Calculated properties

When N_O near the a-HfO2/a-In3GaZn2O8 interface (2.6 Å deep in a-In3GaZn2O8, measured from interface 1) is calculated with r2SCAN (remark: one site in one model; a metastable level in HSE06; the glass itself may hold the carrier; the same calculation in HSE06 missed its lab check), the E(0/-1) − E_V, with E_V of amorphous In3GaZn2O8 is 0.55 eV.